compound  space group  functional  distance to the next valence band [eV]
C₁₀H₁₀Cl₂N₂  C2/c  r²SCAN+rVV10  0.00
CaV2O6  P-31m  DFT (r2SCAN)  0.03
K₅NpS₆  C2/m  r²SCAN+rVV10  0.02
Tl₄Sm₃DyS₈  R3̄m  r²SCAN+rVV10  0.68
Cu₂ZnSiTe₃S  Cm  DFT (r2SCAN)  0.09
C12H20N2O  P21  r²SCAN+rVV10  0.02
AgMgRhCl₆  P3̄1c  DFT (r2SCAN)  0.00
Na₃Nd(BO₃)₂  P2₁/c  DFT (r2SCAN)  0.00
KZn(HSO₄)(SO₄)·2H₂O  P1  DFT (r2SCAN)  0.10
NaNd₃GeS₇  P6₃  DFT (r2SCAN)  0.00
Ac4O2S3F2  P-3m1  DFT (r2SCAN)  0.00
K₃SbO₄  P2/c  DFT (r2SCAN)  0.00